Computed values

Mg₁₂SbTe₁₀I (Pmm2) by r2SCAN+rVV10 → net magnetization 0.0 Bohr magnetons per atom
MoReSi4 (P4/mmm) by r2SCAN → net magnetization 0.0 Bohr magnetons per atom
Hg₂OCl (P1̄) by r2SCAN+rVV10 → net magnetization 0.0 Bohr magnetons per atom
PdPtHg₂Bi₂ (P1̄) by r2SCAN+rVV10 → net magnetization 0.0 Bohr magnetons per atom
Ta₂S (P4/mmm) by r2SCAN+rVV10 → net magnetization 0.0 Bohr magnetons per atom
Ac₂C₂N (P4/nmm) by r2SCAN+rVV10 → net magnetization 0.0 Bohr magnetons per atom
Li2HgSnTe4 (I-42m) by r2SCAN+rVV10 → net magnetization 0.0 Bohr magnetons per atom
Li₄MgO₃ (R3̄m) by r2SCAN → net magnetization 0.0 Bohr magnetons per atom
Pt₅Au₄ (I4/mmm) by r2SCAN → net magnetization 0.0 Bohr magnetons per atom
Eu₄MgC₃P₂ (C2) by r2SCAN (remark: the magnetic order is undecided) → net magnetization 2.8 Bohr magnetons per atom
Hg17Te2 (Pm) by r2SCAN+rVV10 → net magnetization 0.0 Bohr magnetons per atom
Ba₂WRe₂O₁₂ (C2/c) by PBEsol → net magnetization 0.0 Bohr magnetons per atom